Nitrogen substituting for oxygen next to silicon substituting for hafnium (NO–SiHf) in ferroelectric orthorhombic hafnium(IV) oxide (charge +1, at a 3-fold site of O, C1 symmetry, local vibrational mode: the highest of 3, shared by the defect's N and Si) was studied in r2SCAN, where its mode kinetic energy fraction on the defect N equals 0.41, its mode kinetic energy fraction on the defect Si equals 0.38, its modal KE fraction (O neighbour, 1.67 Å from defect Si) equals 0.10, its modal KE fraction (O neighbour, 1.71 Å from defect Si) equals 0.04 and its modal KE fraction (O neighbour, 1.66 Å from defect Si) equals 0.02. An H atom (neighbours Ga at 1.54 Å (which has 3 O); nearest O at 2.28 and 2.49 Å) at an O vacancy with one H 2.0 Å away (charge -1; as H on metal; the missing O was bonded to 3 Ga; the metals nearest to the vacant site are Ga at 1.2 Å, Ga at 1.5 Å, Ga at 2.9 Å, Ga at 3.3 Å and Ga at 3.5 Å) in amorphous Ga-Zn-O with Ga:Zn = 5:1 was studied in LAK on r2SCAN geometries (remark: such values missed their lab check, which had only other elements; a learned potential made the glass; metals trap two of the electrons; includes a lasting rearrangement of the glass), where its C_Q (e²qQ/h) of ²H equals 0.082 MHz and its asymmetry parameter of the nuclear quadrupole interaction equals 0.22. One impact of a neutral 25 eV Ar atom on Si(110), with one H on each top Si atom (incident along the normal, aimed at a point 0.1 Å from the highest Si atom, on a line that passes 0.91 Å from H 1.2 Å above the top and 0.10 Å from Si at the top, slab at 0 K) was studied in r2SCAN molecular dynamics (remark: not checked against measurements; one trajectory, not a mean), where its post-relaxation number of broken bonds between the remaining slab atoms equals 7 and its number of bonds formed in the slab between the remaining atoms after relaxation equals 8. Within PBEsol on HSE06 geometries, manganese substituting for gallium next to scandium substituting for gallium (MnGa–ScGa) in hexagonal gallium mononitride (charge 0, spin 2, about Cs symmetry, nucleus: N with 3 Ga at 1.95 Å and 1 Mn at 2.04 Å, 2.04 Å from the atom with the most spin) is found to have an isotropic hyperfine parameter A_iso of ¹⁴N of 3.62 MHz, a dipolar hyperfine coupling T of ¹⁴N (A∥ = A_iso + 2T) of 0.73 MHz, a CQ(¹⁴N) of -1.09 MHz and an integrated spin magnetization in the atom's Voronoi volume of 0.093 electrons.